Calculations on Sr3ZnPtO6 (R-3c, no. 167) with r²SCAN shifted to the HSE06 gap yield a photon energy hν at the 1 per micron onset of direct absorption of 4.56 eV, a calculated optical absorption onset relative to Eg of 0.16 eV, a photon energy hν at the 10 per micron onset of direct absorption of 4.96 eV, an absorption coefficient at 589 nm from direct transitions of 0.00 per μm and an ideal solar cell efficiency for a 0.5 μm thick absorber with direct absorption only of 0.0 %.

Calculations on BiC3N3H6S6 (P-1) with r²SCAN+rVV10 shifted to the HSE06 gap yield a photon energy hν at the 1 per micron onset of direct absorption of 3.39 eV, a calculated optical absorption onset relative to Eg of 0.09 eV, a photon energy hν at the 10 per micron onset of direct absorption of 3.56 eV, an absorption coefficient at 589 nm from direct transitions of 0.00 per μm and an ideal solar cell efficiency for a 0.5 μm thick absorber with direct absorption only of 1.8 %.

With r²SCAN+U shifted to the HSE06 gap, we obtain for Sr3Ce(CO3)3(PO4) (R3m, no. 160) a photon energy hν at the 1 per micron onset of direct absorption of 6.76 eV, a calculated optical absorption onset relative to Eg of 2.01 eV, a photon energy hν at the 10 per micron onset of direct absorption of 8.21 eV, an absorption coefficient at 589 nm from direct transitions of 0.00 per μm and an ideal solar cell efficiency for a 0.5 μm thick absorber with direct absorption only of 0.0 %.

Calculations on NiBr2F8 (P-1, no. 2) with r²SCAN+rVV10 shifted to the HSE06 gap yield a photon energy hν at the 1 per micron onset of direct absorption of 4.76 eV, a calculated optical absorption onset relative to Eg of 0.26 eV, a photon energy hν at the 10 per micron onset of direct absorption of 4.91 eV, an absorption coefficient at 589 nm from direct transitions of 0.00 per μm and an ideal solar cell efficiency for a 0.5 μm thick absorber with direct absorption only of 0.0 %.